Computed values

According to CCSD(T)//PBE0-D3(BJ), the gas-phase reaction MoCl6 → MoCl5 + Cl has a bond-breaking enthalpy at 298 K of 112.0 kJ mol⁻¹.

At the ωB97M-V//PBE0-D3(BJ) level, the gas-phase reaction TeMe(NEtMe) → TeMe + NEtMe (remark: not checked against measurements; spin-orbit coupling is treated only roughly) shows a bond-breaking enthalpy at 298 K of 163.1 kJ mol⁻¹, a Gibbs energy change on reaction at 298 K and 1 bar of 111 kJ mol⁻¹, a Gibbs energy change on reaction at 500 K and 1 bar of 75 kJ mol⁻¹ and a Gibbs energy change on reaction at 700 K and 1 bar of 40 kJ mol⁻¹.

At the ωB97M-V//PBE0-D3(BJ) level, the gas-phase reaction Fe(Me-amd)3 → Fe(Me-amd)2 + Me-amd (Me-amd: N,N'-dimethylacetamidinato) (remark: not checked against measurements; a ground state's spin is unsure) shows a bond-breaking enthalpy at 298 K of 171.7 kJ mol⁻¹, a Gibbs energy change on reaction at 298 K and 1 bar of 118 kJ mol⁻¹, a Gibbs energy change on reaction at 500 K and 1 bar of 78 kJ mol⁻¹ and a Gibbs energy change on reaction at 700 K and 1 bar of 37 kJ mol⁻¹.

At the ωB97M(2)//PBE0-D3(BJ) level, the gas-phase reaction TaF(OH)4 → TaF(OH)3 + OH (remark: not checked against measurements) shows a bond-breaking enthalpy at 298 K of 487.4 kJ mol⁻¹.

According to PBE0-D3(BJ), the gas-phase reaction B(vinyl)3 → B(vinyl)2 + vinyl (remark: not checked against measurements) has a bond-breaking enthalpy at 298 K of 427.6 kJ mol⁻¹ and a reaction entropy change at 298 K, 1 bar of 191 J/(mol K).

At the PBE0-D3(BJ) level, the gas-phase reaction BH2I → BH2 + I (remark: not checked against measurements) shows a bond-breaking enthalpy at 298 K of 359.5 kJ mol⁻¹ and a reaction entropy change at 298 K, 1 bar of 121 J/(mol K).

At the ωB97M(2)//PBE0-D3(BJ) level, the gas-phase reaction Mg(tBu)2 → Mg(tBu) + tBu (remark: not checked against measurements) shows a bond-breaking enthalpy at 298 K of 193.2 kJ mol⁻¹.

According to r2SCAN-D4//PBE0-D3(BJ), the gas-phase reaction MgCl(OMe) → MgCl + OMe (remark: not checked against measurements) has a bond-breaking enthalpy at 298 K of 363.1 kJ mol⁻¹.

At the r2SCAN-D4//PBE0-D3(BJ) level, the gas-phase reaction Zr(NMe2)4 → Zr(NMe2)3 + NMe2 (remark: not checked against measurements) shows a bond-breaking enthalpy at 298 K of 339.1 kJ mol⁻¹.

According to ωB97M-V//PBE0-D3(BJ), the gas-phase reaction Sc(iPr-amd)3 → Sc(iPr-amd)2 + iPr-amd (iPr-amd: N,N'-diisopropylacetamidinato) (remark: not checked against measurements) has a bond-breaking enthalpy at 298 K of 481.0 kJ mol⁻¹, a Gibbs energy change on reaction at 298 K and 1 bar of 408 kJ mol⁻¹, a Gibbs energy change on reaction at 500 K and 1 bar of 357 kJ mol⁻¹ and a Gibbs energy change on reaction at 700 K and 1 bar of 306 kJ mol⁻¹.

At the ωB97M(2)//PBE0-D3(BJ) level, the gas-phase reaction MoF3(OH)2 → MoF2(OH)2 + F shows a bond-breaking enthalpy at 298 K of 433.7 kJ mol⁻¹.

At the CCSD(T)//PBE0-D3(BJ) level, the gas-phase reaction Sc(iBu)3 → Sc(iBu)2 + iBu (remark: not checked against measurements) shows a bond-breaking enthalpy at 298 K of 313.7 kJ mol⁻¹.

At the ωB97M(2)//PBE0-D3(BJ) level, the gas-phase reaction PBr3 → PBr2 + Br shows a bond-breaking enthalpy at 298 K of 251.5 kJ mol⁻¹.

At the ωB97M-V//PBE0-D3(BJ) level, the gas-phase reaction SnCl3(OSiH3) → SnCl2(OSiH3) + Cl shows a bond-breaking enthalpy at 298 K of 353.9 kJ mol⁻¹, a Gibbs energy change on reaction at 298 K and 1 bar of 312 kJ mol⁻¹, a Gibbs energy change on reaction at 500 K and 1 bar of 282 kJ mol⁻¹ and a Gibbs energy change on reaction at 700 K and 1 bar of 253 kJ mol⁻¹.

According to CCSD(T)//PBE0-D3(BJ), the gas-phase reaction MnCl(CO)5 → MnCl(CO)4 + CO has a bond-breaking enthalpy at 298 K of 114.2 kJ mol⁻¹.

According to r2SCAN-D4//PBE0-D3(BJ), the gas-phase reaction GaH2(NEt2) → GaH2 + NEt2 (remark: not checked against measurements) has a bond-breaking enthalpy at 298 K of 309.5 kJ mol⁻¹.

At the r2SCAN-D4//PBE0-D3(BJ) level, the gas-phase reaction Al(dmamp)3 → Al(dmamp)2 + dmamp (dmamp: 1-dimethylamino-2-methyl-2-propoxo) (remark: not checked against measurements) shows a bond-breaking enthalpy at 298 K of 453.4 kJ mol⁻¹.

According to ωB97M-V//PBE0-D3(BJ), the gas-phase reaction TiBr(OMe)3 → TiBr(OMe)2 + OMe (remark: not checked against measurements; unsure, as CCSD(T) disagrees) has a bond-breaking enthalpy at 298 K of 369.0 kJ mol⁻¹, a Gibbs energy change on reaction at 298 K and 1 bar of 312 kJ mol⁻¹, a Gibbs energy change on reaction at 500 K and 1 bar of 271 kJ mol⁻¹ and a Gibbs energy change on reaction at 700 K and 1 bar of 230 kJ mol⁻¹.

According to r2SCAN-D4//PBE0-D3(BJ), the gas-phase reaction WCl4(NH2)2 → WCl4(NH2) + NH2 (remark: not checked against measurements) has a bond-breaking enthalpy at 298 K of 215.2 kJ mol⁻¹.

At the r2SCAN-D4//PBE0-D3(BJ) level, the gas-phase reaction Zn(OtBu)2 → Zn(OtBu) + OtBu (remark: not checked against measurements) shows a bond-breaking enthalpy at 298 K of 340.1 kJ mol⁻¹.

According to ωB97M-V//PBE0-D3(BJ), the gas-phase reaction SnH3(CF3) → SnH2(CF3) + H has a bond-breaking enthalpy at 298 K of 317.9 kJ mol⁻¹, a Gibbs energy change on reaction at 298 K and 1 bar of 280 kJ mol⁻¹, a Gibbs energy change on reaction at 500 K and 1 bar of 254 kJ mol⁻¹ and a Gibbs energy change on reaction at 700 K and 1 bar of 228 kJ mol⁻¹.

According to CCSD(T)//PBE0-D3(BJ), the gas-phase reaction LaCp3(AsH3) → LaCp3 + AsH3 (remark: not checked against measurements) has a bond-breaking enthalpy at 298 K of 44.4 kJ mol⁻¹.

At the ωB97M(2)//PBE0-D3(BJ) level, the gas-phase reaction ZrCp2(OMe)2 → ZrCp2(OMe) + OMe (remark: not checked against measurements) shows a bond-breaking enthalpy at 298 K of 393.3 kJ mol⁻¹.

According to r2SCAN-D4//PBE0-D3(BJ), the gas-phase reaction Al(SiH3)Cl2 → Al(SiH3)Cl + Cl (remark: not checked against measurements) has a bond-breaking enthalpy at 298 K of 478.8 kJ mol⁻¹.

According to r2SCAN-D4//PBE0-D3(BJ), the gas-phase reaction SF6 → SF5 + F (remark: not checked against measurements) has a bond-breaking enthalpy at 298 K of 407.2 kJ mol⁻¹.

At the CCSD(T)//PBE0-D3(BJ) level, the gas-phase reaction PH2Cl → PH2 + Cl shows a bond-breaking enthalpy at 298 K of 316.4 kJ mol⁻¹.

At the ωB97M(2)//PBE0-D3(BJ) level, the gas-phase reaction Ru(nacnac)2 → Ru(nacnac) + nacnac (nacnac: N,N'-dimethyl-2,4-pentanediiminato) (remark: not checked against measurements; a ground state's spin is unsure) shows a bond-breaking enthalpy at 298 K of 455.9 kJ mol⁻¹.

At the PBE0-D3(BJ) level, the gas-phase reaction GaMe2Et → GaMe2 + Et (remark: not checked against measurements) shows a bond-breaking enthalpy at 298 K of 283.2 kJ mol⁻¹ and a reaction entropy change at 298 K, 1 bar of 176 J/(mol K).

According to ωB97M(2)//PBE0-D3(BJ), the gas-phase reaction ZnMeI → ZnMe + I has a bond-breaking enthalpy at 298 K of 341.4 kJ mol⁻¹.

According to ωB97M(2)//PBE0-D3(BJ), the gas-phase reaction BMe2(OEt) → BMe(OEt) + Me (remark: not checked against measurements) has a bond-breaking enthalpy at 298 K of 432.8 kJ mol⁻¹.

According to r2SCAN-D4//PBE0-D3(BJ), the gas-phase reaction Si(OMe)3(Me-amd) → Si(OMe)2(Me-amd) + OMe (Me-amd: N,N'-dimethylacetamidinato) (remark: not checked against measurements) has a bond-breaking enthalpy at 298 K of 429.7 kJ mol⁻¹.

According to PBE0-D3(BJ), the gas-phase reaction Co(dmae)2 → Co(dmae) + dmae (dmae: 2-dimethylaminoethoxo) (remark: not checked against measurements) has a bond-breaking enthalpy at 298 K of 442.5 kJ mol⁻¹ and a reaction entropy change at 298 K, 1 bar of 245 J/(mol K).